DFT results

crystal, space group, functional, product of resistivity and electron mean free path along the least favourable axis [×10⁻¹⁶ Ω m²]
Ti3MnRu2Al3, "P-62m, no. 189", r²SCAN, 31.4